Calculated properties

According to harmonic transition-state theory on optB88-vdW//rev-vdW-DF2, the surface reaction (CH3)3CNH2(ads) → CH3C(CH2)(CH3)NH2(ads) + H(ads) on Ru(0001) precovered with 1.9 ethylcyclopentadienyl groups per nm² (supercell area of 1.59 nm²) (remark: the same calculation in rev-vdW-DF2 missed its lab check on clean surfaces' barriers; any barrier to entering the layer is left out; may be too fast, as any rise to the separated fragments isn't counted) has a log10 of the unblocked reaction probability per gas-surface encounter at 300 °C (no blocking by the layer) of -0.4.
According to harmonic transition-state theory on r²SCAN+rVV10//rev-vdW-DF2, the reaction MoH2Cp2* → MoHCp2* + H* on Mo(110) precovered with 11.4 H per nm² (1.75 nm² cell) (remark: the same calculation in rev-vdW-DF2 missed its lab check on clean surfaces' barriers; may be too fast, as any rise to the separated fragments isn't counted) has a log10 of the unblocked reaction probability per gas-surface encounter at 300 °C (no blocking by the layer) of 0.0.
At the harmonic transition-state theory on r²SCAN+rVV10//rev-vdW-DF2 level, the decomposition of surface-bound C2H2 to surface-bound CHC and H on Rh(111) with 4.0 coadsorbed CH3C per nm² (supercell area of 1.01 nm²) (remark: the same calculation in rev-vdW-DF2 missed its lab check on clean surfaces' barriers; any barrier to entering the layer is left out; the slab's lower magnetic state isn't used) shows a log10 of the unblocked reaction probability per gas-surface encounter at 300 °C (no blocking by the layer) of 0.0.